First-principles data

With r2SCAN, we obtain for Al3CoHf2 [P63/mmc, no. 194] an ω_p of 2.69 eV, a r.m.s. Fermi speed of 2.90 ×10⁵ m/s, a figure of merit ρ_0λ of 22.9 ×10⁻¹⁶ Ω m², a smallest principal plasma frequency of 2.25 eV, a maximum plasma frequency of 3.40 eV and a resistivity–mean free path product along the best axis of 15.5 ×10⁻¹⁶ Ω m². With r2SCAN, we obtain for Zn4Au2Mg [R-3m, no. 166] a reflectance trough wavelength of 510 nm and a reflectance at the dip of 55 %. With r2SCAN, we obtain for Au4InSb [P2/c] a mean Bader charge on gold atoms of -0.37 e, a mean Bader charge on indium atoms of 0.89 e and a mean Bader charge on antimony atoms of 0.57 e. Calculations on Na2Zn3Se4O12 [C2/c, no. 15] with r2SCAN yield a mean Bader charge on sodium atoms of 0.90 e, a mean Bader charge on zinc atoms of 1.38 e, a mean Bader charge on selenium atoms of 2.05 e and a mean Bader charge on oxygen atoms of -1.18 e.